Calculated properties

compound & system & theory & remark & result \\
\hline
tricarbonyl(1,3-cyclohexadiene)ruthenium adsorbed on 4H-SiC(0001), with one OH on each top Si atom & coverage 1.02 per nm², intact & r2SCAN+rVV10 & an idealized termination & surface preparation energy (distortion to the adsorption geometry) 0.03 eV; E$_{def}$(adsorbate) 0.01 eV; interaction energy of the strained adsorbate and surface in the distortion/interaction analysis -0.63 eV; E$_{ads}$,nl (nonlocal dispersion part of the adsorption energy) -0.43 eV \\
the gas-phase reaction TeCl(OtBu) → TeCl + OtBu & - & PBE0-D3(BJ) & - & initial-state Te-O bond length for the ligand that is lost 1.932 Å; sum of Wiberg-Mayer bond orders to the leaving ligand 0.86; relaxed force constant of the breaking bond 337 N/m; total Bader charge of the departing ligand in the reactant complex -0.52 e; electronic bond dissociation energy without fragment relaxation 256 kJ mol⁻¹ \\